Task: estimate the HSE06//r²SCAN+rVV10 result for a rearranged form of bare monoclinic HfO2(001), after replacing 0.9 O per nm² by 2 F each (1.05 nm² cell) (remark: a rebuilt layer, which a real surface needn't reach).
Answer: highest occupied energy level in the top half of the slab with respect to vacuum -8.60 eV and CBM of the slab's upper half vs. vacuum -2.67 eV

Task: estimate the ωB97M-V/SMD//B3LYP-D4 result for Si nitride Si-N scission by H₃PO₄ (Si(NH₂)₂F-NHSiH₃ cluster, aqueous phase) (1 further explicit water, etchant at 1 mol/L, associative path) (remark: this method missed its lab check; probably overstates the barrier, as another protonated group would leave first; ωB97M-V's Si-N barriers are far below those from measured etch rates).
Answer: gas-phase ΔEel part of the activation Gibbs energy at 25 °C 51.1 kJ/mol, contribution of implicit solvation to the free energy of activation at 25 °C -27.9 kJ/mol, zero-point correction to the Gibbs free energy barrier at 25 °C 0.0 kJ/mol, thermal enthalpy contribution to the Gibbs free energy of activation at 25 °C -2.3 kJ/mol and −TΔS‡ at 25 °C 7.3 kJ/mol

Task: estimate the CCSD(T)//ωB97X-D3(BJ) result for Ir(CO)⁻ formation through loss of neutral NH₃ in DEA to gaseous Ir(CO)(NH₃) (remark: not checked against measurements; includes a large, rough spin-orbit shift).
Answer: thermodynamic energy threshold E_thr at 0 K 0.34 eV

Task: estimate the optB88-vdW//rev-vdW-DF2 result for the reaction TiI4* → TiI3* + I* on Al-terminated Al3Ti(110) (remark: the same calculation in rev-vdW-DF2 missed its lab check).
Answer: intrinsic activation energy of the surface step, from the adsorbed reactant 0.08 eV and transition-state energy relative to the gas-phase reactant -2.33 eV

Q: What does optB88-vdW//rev-vdW-DF2 give for a VSi₂(112̄2) slab [P6₂22, No. 180] (outer planes as cut: VSi2/VSi2/VSi/Si at depths of 0.0/0.3/1.5/1.6 Å) (remark: not checked against measurements)?
A: The surface energy is 2.18 J m-2.

Task: estimate the HSE06 on r²SCAN+rVV10 geometries result for wurtzite-phase ZnO with an uncompensated oxygen vacancy concentration of 4.17% of O sites (Zn₄₈O₄₆ cell relaxed to zero stress, P reversal in 48 f.u., lowest-energy path obtained with no constraints imposed) (remark: not checked against measurements).
Answer: transition-state energy for polarization switching, relative to the initial polar state 52.5 meV per formula unit

Task: estimate the HISS result for P on O's site in InGaZnO4 [P2/m] (with its cations ordered, on the O site with 3 In + 1 Zn neighbours at a mean 2.12 Å, net spin 1 μB at charge +4 and 0 μB at charge +3) (remark: it has rearranged away from the named sites; one charge is never the lowest (negative U); an unsure charge correction; such values missed their lab check).
Answer: vertical emission energy for radiative electron capture at charge state +4 0.30 eV, E_abs for electron photoemission to the conduction band from q = +3 (vertical) 2.92 eV, Eem^vert (h⁺ capture, initial q = +3) 1.12 eV and E_opt (vertical), hole photoionization to the valence band from charge +4 3.74 eV

Q: What does rev-vdW-DF2 give for Pt-doped Ir(100) (one substitutional dopant, site 1.8 Å below the surface) (remark: the real surface reconstructs, unlike this one)?
A: The h_Pt above the clean-surface top atomic plane is -1.85 Å, the off-site displacement of Pt is 0.02 Å, the Pt–Ir nearest-neighbour distance is 2.68 Å, the AIM atomic charge q_Pt is -0.08 e and the maximum displacement of the host atoms is 0.03 Å.

Q: What does HISS give for Zn on Si's site in alpha-quartz SiO2 [P3221] (net spin 2 μB at charge +2 and 1 μB at charge +1) (remark: it has rearranged away from the named sites; the same atoms are lower as another defect; the spin is unsure; the carrier changes its orbital on the way; a real capture probably passes through an excited state; from an extrapolated curve; such barriers missed their lab check, and real ones can be far lower)?
A: The classical thermal barrier for hole capture from the 1D configuration-coordinate model, starting charge state +1 is 0.11 eV.

Q: What does r²SCAN+rVV10 give for bis(ethylcyclopentadienyl)ruthenium adsorbed on a full inhibitor layer of acetic acid (bound by AcOH → C2H3O2* + ½ H2; 7.4 per nm²), less one molecule per cell, on pristine W(110) (surface cell area 1.48 nm²) (remark: not checked against measurements)?
A: The molecular adsorption energy (negative if bound) is -0.46 eV.

Task: estimate the ωB97M-V//ωB97X-D3(BJ) result for the gas-phase ion-pair dissociation e⁻ + GeBr₂ → GeBr⁺ + Br⁻ + e⁻ (remark: not checked against measurements).
Answer: thermodynamic energy threshold E_thr at 0 K 7.36 eV

Task: estimate the r²SCAN result for V_O with added F near the a-Al₂O₃/a-InGaZn₄O₇ interface (0.2 Å from interface 1 on the amorphous Al₂O₃ side) (remark: one site in one model; a nearby site is lower; a lower state of another sort isn't counted; a lower structure may be missing; not checked against measurements).
Answer: energy to release F to an interstitial site 7.0 Å into amorphous InGaZn₄O₇, Fermi level at the VBM of amorphous InGaZn₄O₇ 1.38 eV, Eb(F) referenced to F interstitial 7.0 Å inside a-InGaZn₄O₇, bound > 0, EF = midgap of a-InGaZn₄O₇ 1.38 eV and energy to release F to an interstitial site 7.0 Å into amorphous InGaZn₄O₇, Fermi level at the CBM of amorphous InGaZn₄O₇ 1.38 eV

Task: estimate the r²SCAN result for V_O near the a-ZrO₂/a-Al₂O₃ interface (a-ZrO₂ side, 1.7 Å from interface 2, local coordination 1 Al + 2 Zr) (remark: one site in one model; a nearby site is lower; a lower state of another sort isn't counted; includes a wider rearrangement of the stack; the carrier is trapped on other atoms nearby; not converged with the cell's size; a lower structure may be missing; the same calculation in HSE06 missed its lab check).
Answer: thermodynamic charge-state transition energy (+2/+1) measured from the valence band top of amorphous ZrO₂ 2.61 eV

Task: estimate the r²SCAN+rVV10 result for polar o-HfO₂ with 6.25% of the cations replaced by Y and 1.56% of the O sites left vacant as compensation (film orientation (001), -2% biaxial strain, Hf₃₀Y₂O₆₃ simulation cell, one quasi-random structure).
Answer: Z*(Y), mean 3.99 e, Z*(Hf), mean 5.17 e and Z*(O), mean -2.59 e

Q: What does RPBE + defect scattering theory give for off-center Cl on Os's site in OsSi [Pm3̄m, No. 221] (remark: not checked against measurements; spin-orbit coupling would change it)?
A: The residual resistivity increase per at.% of defects, dilute limit is 22.3 μΩ cm per at.%.

Q: What does r²SCAN give for interstitial Cl in a non-crystalline In-Ga-Zn mixed oxide (In:Ga:Zn = 1:4:1 by moles of metal) (at a site where it rests at charge -1 as a chloride ion, with Cl bonded to Ga at 2.29 Å, Fermi level at the conduction band minimum, against ½Cl2) (remark: a learned potential made the glass; not checked against measurements; one site in one model)?
A: The charged-state formation energy (q = -1) is -0.79 eV.

Q: What does HSE06 on r²SCAN geometries give for an O atom (neighbours Zn at 1.97 Å (which has 4 O), In at 2.06 Å (4 O), In at 2.08 Å (5 O); 2.55 Å from the defect) at interstitial H (charge -1; as H on metal; nearest metals Ga at 1.5 Å, Zn at 2.5 Å, In at 2.5 Å, Ga at 3.0 Å and Zn at 3.4 Å) in amorphous oxide with a metal composition of In:Ga:Zn = 1:3:2 (remark: such values missed their lab check; a learned potential made the glass; usually not the lowest form at this charge)?
A: The ¹⁷O C_Q is 5.24 MHz and the ηQ is 0.23.

Task: estimate the harmonic transition-state theory on optB88-vdW//rev-vdW-DF2 result for SiH₃* dissociation to SiH₂* + H* on Si-terminated PtSi(011) (cell axes ordered b < a < c) (remark: the same calculation in rev-vdW-DF2 missed its lab check on barriers; the saddle has no imaginary mode on a rigid slab).
Answer: log10(kf/s⁻¹) at 200 °C 3.4, log10(kf/s⁻¹) at 300 °C 4.8, log10(kf/s⁻¹) at 400 °C 5.8 and log10 of the reverse rate constant in s⁻¹ at 300 °C, per site at unit coverages 3.9

Task: estimate the RPBE on rescaled r²SCAN geometries result for the W-H pair (W on Cu's site and interstitial H) in Cu [Fm3̄m, No. 225] (108-site supercell, pair separation 1.88 Å, 4 common host neighbors, H coordinated by 5 Cu) (remark: not checked against measurements).
Answer: binding energy Eb (positive values indicate an attractive interaction) 0.198 eV

Task: estimate the PBEsol + Landauer transport result for an F atom in an interstitial site of the asymmetric 70° (10 6̄ 4̄ 1)/(8 6̄ 2̄ 9̄) GB in hcp Ru (MLFF-screened site, rank 3 out of 79 counting from the most stable, areal solute concentration 0.99 atoms/nm²) (remark: the same calculation in r2SCAN missed its lab check on pure metals' clean boundaries).
Answer: change in specific resistance relative to the clean grain boundary 0.017 fΩ m², specific resistance 0.780 fΩ m², electron reflection coefficient R (mean), (10 6̄ 4̄ 1) side incidence 52.1 %, electron reflection coefficient R (mean), (8 6̄ 2̄ 9̄) side incidence 57.9 % and Landauer G/A 0.7061 ×10¹⁵ S/m²

Task: estimate the r²SCAN result for Ta at the coincidence interface of Mo(110) with Ta-terminated WC-type TaN(0001) (substituting on the most compressed Mo site, one solute atom per 1.05 nm², matched at 15:14 surface cells, rotated by 0.4°, TaN strained by 1.4% and -0.7%) (remark: not checked against measurements; an idealized interface, with no sites tried inside the TaN).
Answer: energy change on moving the solute from a substitutional site in bulk Mo to the segregation site 0.04 eV

Q: What does PBE0-D3(BJ)/SMD//B3LYP-D4 give for the Si–O cleavage reaction Si(OSiH₃)₂(CH₃)–OSiH₃ + H2O in aqueous solution (ethylenediamine-assisted, cluster model of low-k OSG) (3 additional explicit water molecules, 1 M etchant, associative mechanism) (remark: this method missed its lab check; the change with temperature is unreliable)?
A: The log10(k_Eyring/s⁻¹) per bond at 80 °C with 1 mol/L etchant is 1.7.

Q: What does PBEsol ΔSCF on r²SCAN+rVV10 geometries give for a surface O atom (bonded to H and 2 Zr; 0.1 Å above the adsorbate-free surface's top heavy atom) beside reacted HCOOH (split into CHO2 (on Zr) and H (on O)) on bare m-ZrO₂(1̄11) surface (surface concentration Γ = 0.75 nm⁻²) (remark: its lab check passed, but had no case like this; other products may be lower)?
A: The O 1s binding energy (referenced to the vacuum level of the adsorbate-free surface, calibrated to one measured line) is 536.76 eV and the binding energy offset of the oxygen 1s photoemission peak from the substrate's own peak is 1.42 eV.

Task: estimate the r²SCAN-D4//ωB97X-D3(BJ) result for the gas-phase formation of TaHCl₄ and AlH₂Cl from TaCl₅ and AlH₃ via ligand exchange (remark: not checked against measurements).
Answer: reaction enthalpy ΔHr (298 K) -39.0 kJ/mol

Task: estimate the r²SCAN + T-matrix and Boltzmann transport result for Se on the C site (SeC) in 4H-SiC (4H, hexagonal carbon site, +2 charge state, defect density 1e20 cm⁻³, electron-phonon scattering neglected) (remark: this method missed its lab check on dopants that give free carriers; the defect's scattering is probably a little low).
Answer: average defect scattering rate of 2 THz phonons from the force-constant difference alone 0.052 ns⁻¹, average defect scattering rate of 3 THz phonons from the force-constant difference alone 0.27 ns⁻¹, average defect scattering rate of 4 THz phonons from the force-constant difference alone 0.94 ns⁻¹, average defect scattering rate of 6 THz phonons from the force-constant difference alone 7.3 ns⁻¹, average defect scattering rate of 8 THz phonons from the force-constant difference alone 89 ns⁻¹ and average defect scattering rate of 12 THz phonons from the force-constant difference alone 64 ns⁻¹

Q: What does ωB97M-V//ωB97X-D3(BJ) give for the gas-phase ion-pair formation e⁻ + Sr(C5Me5)2 → Sr(C5Me5)⁺ + C5Me5⁻ + e⁻ (remark: not checked against measurements)?
A: The thermodynamic energy threshold E_thr at 0 K is 6.77 eV.

Task: estimate the HSE result for the vacancy-B pair (VGa–BGa) in wurtzite GaN [P6₃mc, No. 186] (charge -1, spin 1, about C1 symmetry, nucleus: Ga with 4 N at 1.92 to 1.95 Å, 3.98 Å from the atom with the most spin) (remark: the isotropic part lacks core polarization).
Answer: A_iso(⁶⁹Ga) -48.3 MHz and anisotropic part (A∥ − a_iso)/2 of the ⁶⁹Ga hyperfine interaction 1.62 MHz

Task: estimate the rev-vdW-DF2 result for the formation of Al* and I* from AlI* on an Al₃Ta(110) slab with Al termination (remark: this method puts whole depositions too far uphill; the surface itself rearranges).
Answer: energy change of the surface reaction, each species adsorbed on its own -0.32 eV

Q: What does optB88-vdW//rev-vdW-DF2 give for CH₃* dissociation to CH₂* + H* on the HfN(100) surface exposing both Hf and N (remark: the same calculation in rev-vdW-DF2 missed its lab check; the program warned about an electronic state)?
A: The intrinsic activation energy of the surface step, from the adsorbed reactant is 1.49 eV.

Task: estimate the B2GP-PLYP-D3(BJ)//ωB97X-D3(BJ) result for the ionizing electron collision that splits a free RuF molecule to give F + Ru⁺ + 2e (remark: not checked against measurements; an atom's spin-orbit lowering may be too small).
Answer: thermodynamic energy threshold E_thr at 0 K 11.42 eV

Task: estimate the PBE0-D3(BJ)//ωB97X-D3(BJ) result for the gas-phase dissociative ionization e⁻ + GeF4(SMe2) → GeF4⁺ + Me2S + 2 e⁻ (remark: not checked against measurements).
Answer: thermodynamic energy threshold E_thr at 0 K 15.04 eV

Q: What does r²SCAN ΔSCF give for the H-P pair (Hᵢ–P_Si) in sinoite (Si₂N₂O) (charge -2, atom: N with 1 H at 1.08 Å and 2 Si at 1.68 to 1.69 Å, 1.1 Å from the defect) (remark: such values missed their lab check)?
A: The EB(N 1s) − EB(N 1s, perfect crystal) is -1.89 eV, the N 1s BE shift due to initial-state effects, relative to the perfect lattice is -1.94 eV and the core-hole screening component of the nitrogen 1s XPS chemical shift vs. the defect-free crystal is 0.05 eV.